Simulation summary

| compound | symmetry | case | functional | remark | result |
|---|---|---|---|---|---|
| magnesium beryllium oxide (MgBe$_3$O$_4$) | Cm, #8 | (010) surface, thickness t = 7.1 Å | GGA-PBE | - | average nearest-neighbour interatomic distance 1.636 Å; extent of the slab's atomic coordinates along the surface normal 6.090 Å; minimum nearest-neighbour distance 1.534 Å |
| Sn$_2$GeSe$_6$ | C2/m, #12 | 2D form, 1-layer slab | PBE+D3(BJ) | - | average nearest-neighbour interatomic distance 2.645 Å; height difference Δz between the highest and lowest atoms 3.252 Å; a-axis length 3.752 Å; lattice parameter b 19.50 Å |
| hcp rhodium | P6$_3$/mmc, #194 | (0001) surface, thickness t = 15.2 Å | GGA-PBEsol | - | average nearest-neighbour interatomic distance 2.655 Å; extent of the slab's atomic coordinates along the surface normal 12.94 Å; minimum nearest-neighbour distance 2.645 Å |
| zinc-blende boron nitride | - | (110) surface, thickness t = 6.4 Å | GGA-PBEsol | - | average nearest-neighbour interatomic distance 1.506 Å; extent of the slab's atomic coordinates along the surface normal 5.105 Å; minimum nearest-neighbour distance 1.454 Å |
| Al$_4$PAs$_3$ | Cm, #8 | (010) surface, thickness t = 10.0 Å | GGA-PBE | - | average nearest-neighbour interatomic distance 2.412 Å; extent of the slab's atomic coordinates along the surface normal 8.557 Å; minimum nearest-neighbour distance 2.335 Å |
| B1 tantalum carbide | - | (110) surface, thickness t = 6.3 Å | GGA-PBE | - | average nearest-neighbour interatomic distance 2.129 Å; extent of the slab's atomic coordinates along the surface normal 4.741 Å; minimum nearest-neighbour distance 2.091 Å |
| C49 HfSi2 | Cmcm | (001) surface, 5.5 Å film | GGA-PBE | - | average nearest-neighbour interatomic distance 2.538 Å; extent of the slab's atomic coordinates along the surface normal 3.872 Å; minimum nearest-neighbour distance 2.372 Å |
| gudmundite (FeSbS) | - | (010) surface, thickness t = 8.8 Å | GGA-PBEsol | doubtful | average nearest-neighbour interatomic distance 2.256 Å; extent of the slab's atomic coordinates along the surface normal 7.643 Å; minimum nearest-neighbour distance 2.111 Å |